Simulation summary

formula, space group, case, method, cubic forces at classical thermal displacements percent of harmonic, four phonon percent of heat carrying phonons scattering, tunnelling percent of conductivity
trigonal O2SSc2, P-3m1, at 600 K, r2SCAN, 20, 10, 5
rhombohedral BrHN2Sr4, R-3m, at 300 K, r2SCAN, 17, 9, 4
trigonal Ge2O9Sr3Ti, P-3m1, at 300 K, r2SCAN, 14, 10, 12
CaCrP2O7, P-1, at 300 K, r2SCAN+U, 14, 23, 23
CuInCr4S8, F-43m, at 300 K, r2SCAN, 17, 8, 2
trigonal As2Sr3, P-3m1, at 300 K, r2SCAN+rVV10, 18, 13, 14
BaPd2S4, P21/m, at 600 K, r2SCAN, 25, 13, 12
tetragonal CdCuF4, I4/mcm, at 300 K, r2SCAN, 21, 12, 12